Calculated properties

## gas-phase dissociative electron attachment e⁻ + GaH2(NMe2) → GaH(NMe2) + H⁻
ωB97M-V//ωB97X-D3(BJ) results
remark: not checked against measurements
thermochemical reaction threshold ΔE(0 K): 2.72 eV

## amorphous ternary oxide containing indium and gallium in a mole ratio of 3 to 1, Ga atom (bonded to 4 O; 3.26 Å from the defect) at interstitial H (charge +1; as a hydroxyl; nearest metals In at 2.5 Å, In at 2.7 Å, In at 2.7 Å, In at 2.9 Å and In at 3.2 Å)
r²SCAN results
remark: not checked against measurements; a learned potential made the glass; without the cell's charged background, about 0.2 eV higher per unit of positive charge; with the core hole its sign may differ
initial-state gallium 1s core-electron binding energy minus its mean value in the film without defects: -0.06 eV
initial-state ΔBE(Ga 1s) vs. the same atom without the defect: -0.01 eV

## CO on an unpassivated rutile TiO2(110) surface, undissociated, 0.87 molecules/nm²
r2SCAN+rVV10 in VASP results
remark: depends on the slab's thickness
adsorbate binding energy Eb (more negative = stronger binding): -0.57 eV

## the first intermediate in the aqueous cleavage of the Si-O bond of Si(OSi(OH)3)2F-OSi(OH)3 (a cluster model of SiO2) by HF, 3 further explicit waters, etchant at 1 mol/L, associative path; at this point: adduct
ωB97M-V/SMD//B3LYP-D4 results
Wiberg bond index of the Si–O bond to the leaving group: 0.65
IAO charge on the central Si atom: 1.97 e
IAO partial charge of the leaving oxygen atom: -1.02 e

## slab of Si0.5Ge0.5(100)-(2×1) with each dimer atom's dangling bond saturated by one H and a further 3.3 O atoms adsorbed per nm², removal of one surface atom as SiH(g), simulation cell with a 1.23 nm² cross-section parallel to the surface
rev-vdW-DF2//r2SCAN+rVV10 results
remark: not checked against measurements; a rebuilt layer, which a real surface needn't reach; an upper bound; one random arrangement of the alloy
removal energy of the most easily removed site found, with surface species providing any ligands: 6.12 eV

## aqueous [Ga(C4H4O6)(H2O)4]⁺ ion, octahedral, singlet, ligand bound by 1 alcohol O and 1 carboxyl O, protonated at alcohol O and carboxyl O; ligand, in any protonation state: L-tartrate
B3LYP-D4/C-PCM with no outer waters results
bond length from Ga to the ligand's alcohol O: 1.882 Å
Ga–O(carboxyl) distance: 1.958 Å
shortest bond distance between gallium and an aqua ligand: 2.030 Å
longest Ga–water bond distance: 2.062 Å

## fully strained In0.5Ga0.5P epilayer on GaAs(001), Ga atom (bonded to 4 P at 2.39 Å; 7.8 Å into the In0.5Ga0.5P from the interface) in a stack
HSE06 ΔSCF results
remark: atoms' shifts narrowly missed their lab check; one small model of the interface; the alloy is an ordered stand-in; includes this model's interface dipole
EB − ⟨EB⟩ for Ga 2p (average taken inside the GaAs): 0.18 eV

## gas-phase reaction YCl3(AsH3) → YCl3 + AsH3
a collision-limit estimate on CCSD(T)//PBE0-D3(BJ) results
remark: not checked against measurements
log10(k∞,max/s⁻¹) at 200 °C: 8.7
log10(k∞,max/s⁻¹) at 300 °C: 10.1
log10(k∞,max/s⁻¹) at 400 °C: 11.1